First-principles data

Formula; Space group; Case; Theory; Remark; Result
V_O defect in the interface region of a-HfO2 on a-Al2O3; -; d = 5.2 Å from interface 2 into a-HfO2, local coordination 4 × Hf; HSE06; "one site in one model; a metastable level; a lower structure may be missing; this method missed its lab check"; "transition level above valence band of amorphous HfO2 (+2/+1) 3.94 eV; transition level below conduction band of amorphous HfO2 (+2/+1) 1.62 eV; transition level above valence band of amorphous Al2O3 (+2/+1) 3.67 eV; transition level below conduction band of amorphous Al2O3 (+2/+1) 1.77 eV"
diamond-cubic Ge; Fd-3m; C on Ge's site next to N on Ge's site, at the measured lattice, charge -3, atom: Ge with 1 N at 1.87 Å and 3 Ge at 2.44 to 2.45 Å, 1.9 Å from the defect; r2SCAN ΔSCF; "such values missed their lab check; one k-point can split like atoms by about 0.3 eV"; "core-level Ge 2p binding-energy shift (relative to the perfect crystal) -0.18 eV; initial-state part of the Ge 2p shift (relative to the perfect crystal) -0.34 eV; final-state (screening) part of the Ge 2p shift (relative to the perfect crystal) 0.16 eV"
beta-Si3N4; -; interstitial silicon, most stable geometry for each charge state; DD-r2SCAN; "the spin is unsure; not checked against measurements"; "relaxation volume (charge 0) 5.3 Å³; slope of the formation energy with tensile biaxial strain in the (001) plane (charge 0) -159 meV/%; slope of the formation energy with tensile strain under uniaxial stress along [100] (charge 0, minimum over orientations) -147 meV/%; slope of the formation energy with tensile strain under uniaxial stress along [100] (charge 0, maximum over orientations) 57 meV/%"
aqueous [NbOF2(OH)3]²⁻; -; octahedral, singlet; ωB97M-V/SMD//B3LYP-D4 with 12 explicit outer waters; -; total intrinsic atomic orbital charge on the outer waters -0.49 e
FSG dielectric (SiOF) with [F] = 7 at.% (Si36F8O68); -; one NO molecule, site of lowest insertion energy in one supercell, nearest atom of the unperturbed glass 3.01 Å from its center, tightest contact N–F 2.92 Å; PBE0-D3(BJ) on r2SCAN+rVV10 geometries; "not checked against measurements; the glass is a bond-switching model; the search can miss sites where the gas takes an electron or reacts"; solution energy (from the free gas, negative if bound) -0.21 eV
bare Ru(0001); -; "reaction Hf(OtBu)4 → Hf(OtBu)3* + OtBu* (Hf(OtBu)4 = tetrakis(tert-butoxo)hafnium) at a full inhibitor layer of acetylacetone (enol) (bound by Hacac → C5H7O2* + ½ H2; 2.5 per nm²), 1.57 nm² cell, gas at 10 Pa"; transition-state theory on optB88-vdW//r2SCAN+rVV10; "not checked against measurements; an unconfirmed saddle; the inhibitors move aside, over an unknown barrier; with estimated vibrations"; log10 of the rate constant of the reaction from the adsorbed state in s⁻¹ (250 °C) -12.1
oxygen at a Σ13 (510)[001] symmetrical tilt grain boundary in body-centered cubic molybdenum; -; interstitial solute, areal density 3.95 nm⁻²; LAK + Landauer transport; "the same calculation in r2SCAN missed its lab check on pure metals' clean boundaries; the solute changed the boundary's structure; may not be converged"; "specific resistance added to the clean boundary's 0.485 fΩ m²; specific resistance 1.11 fΩ m²; mean electron reflection probability 57.0 %; Landauer conductance per area 0.5137 ×10¹⁵ S/m²"
gaseous BBrI2⁻; -; doublet, anion of: bromodiiodoborane; ωB97X-D3(BJ); -; zero-point energy 0.120 eV
neutral Mg atom interacting with a neutral In atom in vacuum; -; lowest-lying state found, measured from the free-atom dissociation limit; scalar-relativistic Hartree-Fock; not checked against measurements; "interaction energy (0.5 Å apart) 1130.6 eV; interaction energy (0.6 Å apart) 648.8 eV; interaction energy (0.7 Å apart) 400.3 eV; interaction energy (0.8 Å apart) 260.1 eV; interaction energy (0.9 Å apart) 166.9 eV; interaction energy (1 Å apart) 105.4 eV"
WSi2; I4/mmm; C11b structure, in hydrostatic tension; r2SCAN; -; triaxial modulus 3B (three times the bulk modulus) 702 GPa
gas-phase reaction Ru(chd)(CO)3 → Ru(CO)3 + chd; -; chd: 1,3-cyclohexadiene; a collision-limit estimate on PBE0-D3(BJ); not checked against measurements; "log10 of an upper bound on the high-pressure rate constant in s⁻¹ (200 °C) -9.0; log10 of an upper bound on the high-pressure rate constant in s⁻¹ (300 °C) -3.8; log10 of an upper bound on the high-pressure rate constant in s⁻¹ (400 °C) -0.2"
W in place of one Ti atom 0.2 Å below the TiN(100) surface; -; -; RPBE on rescaled rev-vdW-DF2 geometries; the same calculation in rev-vdW-DF2 missed its lab check on pure metals; "substitution energy (W taken from solid W, Ti returned to solid Ti) 3.23 eV; segregation energy (from the like site 4.2 Å deep, negative if this site is favored) -0.26 eV"
palladium adatom on a (0001)-oriented, Pd/Si-terminated surface of Fe2P-structure Pd2Si; -; without reconstruction, thermodynamically most stable termination; RPBE; "the same calculation in r2SCAN missed its lab check on pure metals' adatoms; the crystal distorts easily, so it may depend on the cell"; "migration barrier 0.40 eV; activation energy of diffusion, formation plus migration (stoichiometric crystal at 300 °C) 0.91 eV"
amorphous SiO2 with a methylated surface, used as a model of SiOCH, having 2.8 Si-CH3 and 1.4 OH per square nanometer; -; "reaction C3H9Si* + NH3 → C3H11NSi + H* at a full inhibitor layer of (dimethylamino)trimethylsilane (bound by SiMe3(NMe2) + H* → SiC3H9* + C2H7N; 0.7 per nm²), 1.45 nm² supercell, gas pressure 10 Pa"; transition-state theory on rev-vdW-DF2//r2SCAN+rVV10; "r2SCAN+rVV10 missed its lab check on layers' densities and losses; one patch of a glass that a learned potential made; the slab may have a lower form"; "Arrhenius activation energy of the reaction from the adsorbed state (250 °C) 1.34 eV; log10 of the rate constant of the reaction from the adsorbed state in s⁻¹ (250 °C) -3.1; log10 of the reverse rate constant in s⁻¹ (250 °C) 3.3; Arrhenius activation energy of desorption of the gaseous product (250 °C) 0.73 eV; log10 of the rate constant of desorption of the gaseous product in s⁻¹ (250 °C) 10.9; log10 of the reaction probability per collision (250 °C) -14.8"
Ir(CH2CHCH2)(CO)2 + H2 → IrH2(CH2CHCH2)(CO)2 (gas phase, oxidative addition); -; -; CCSD(T)//ωB97X-D3(BJ); the same calculation in ωB97M-V missed its lab check on transition metals' reaction enthalpies; reaction enthalpy at 298 K -35.8 kJ/mol
amorphous InGaZnO4 of low density (4.75 g/cm³); -; O atom (bonded to 3 In at 2.12 to 2.38 Å), defect-free, quenched sample 3; HSE06 on r2SCAN geometries; "such values missed their lab check; a learned potential made the glass"; quadrupole coupling C_Q of ¹⁷O 5.99 MHz
non-polar orthorhombic (Pbcn) Hf0.5Zr0.5O2 with Ce on 6.25% of the cation sites; -; clamped to the polar phase's (111) plane at +2% biaxial strain, in its own lowest orientation, one quasi-random Hf15Zr15Ce2O64 cell; r2SCAN; not checked against measurements; "shortest edge of the pseudocubic cell 5.071 Å; middle edge of the pseudocubic cell 5.240 Å; longest edge of the pseudocubic cell 5.566 Å"
rutile TiO2 with 2 Ti replaced by Sc and 1 oxygen vacancy in a supercell of 8 formula units; -; lowest-energy configuration found, (110) film coherently strained to SnO2, space group Cm, ideal rutile axes with a ≤ b, single domain at 0 K and constant strain; r2SCAN+rVV10 with PBEsol's Born charges and ε∞; "this method missed its lab check; for one orientation of the dopants; the cell is polar, so this may be a frozen ferroelectric's response; r2SCAN+rVV10 missed a lab check of how strain shifts anatase's soft mode; undoped rutile TiO2 comes out much too soft"; "polarization induced by 1 MV/cm (normal to the film, in the softer sense) 2.66 μC/cm²; energy density stored at 1 MV/cm (normal to the film, in the softer sense) 1.36 J/cm³"
bare Cu(111); -; reaction B2H6 → H* + B2H5* (dissociative adsorption), 0.88 nm² cell; r2SCAN+rVV10; -; "zero-point correction to the activation barrier (from the adsorbed state) -0.12 eV; zero-point correction to the transition-state energy (relative to the separated reactants) -0.13 eV; zero-point correction to the adsorption energy before reaction -0.01 eV; zero-point correction to the reaction energy (from the separated reactants to the product) -0.09 eV"
gas-phase dissociative ionization e⁻ + SiMe3(tBu) → SiMe3 + tBu⁺ + 2 e⁻; -; -; PBE0-D3(BJ)//ωB97X-D3(BJ); not checked against measurements; thermochemical threshold energy at 0 K 10.02 eV
amorphous indium gallium zinc oxide with an atomic ratio of In:Ga:Zn = 5:1:3; -; "O atom (neighbours Zn at 2.04 Å (which has 4 O), Zn at 2.05 Å (4 O), In at 2.11 Å (5 O), In at 2.16 Å (5 O); 2.51 Å from the defect) at an O vacancy holding two H (charge 0; as two H on metals; the missing O was bonded to 3 In and 1 Zn; nearest metals In at 2.0 Å, In at 2.5 Å, Zn at 2.5 Å, In at 2.7 Å and In at 2.8 Å)"; r2SCAN; "such values missed their lab check; a learned potential made the glass; includes a lasting rearrangement of the glass"; "quadrupole coupling C_Q of ¹⁷O 1.94 MHz; field-gradient asymmetry η 0.31"
the gas-phase dissociative electron attachment e⁻ + SbHMe → SbH + CH3⁻; -; -; ωB97M-V//ωB97X-D3(BJ); not checked against measurements; thermochemical threshold energy at 0 K 2.18 eV
rutile TiO2 with 2 Ti replaced by Al and 1 oxygen vacancy in a supercell of 16 formula units; -; lowest arrangement found, (110) film strained 50% of the way to the lattice of IrO2, space group Cm; r2SCAN+rVV10; "not checked against measurements; the rutile cell can't hold a distortion that may lower it; for one orientation of the dopants"; "effective coordination number of Ti 5.4; largest displacement of Ti from its ideal site 0.42 Å; largest displacement of O from its ideal site 0.19 Å"
Ta/W(110) (bcc) with one Ta adatom per cell; -; periodic surface cell of 114 Å²; r2SCAN; -; mean W-Ta bond length between added atoms and the substrate 2.68 Å